Computed values

Crystal	Method	Remark	Energy of the nonet relative to the singlet [kJ/mol]
gaseous [FeBr2]2	PBE0-D3(BJ)	a ground state's spin is unsure	9.2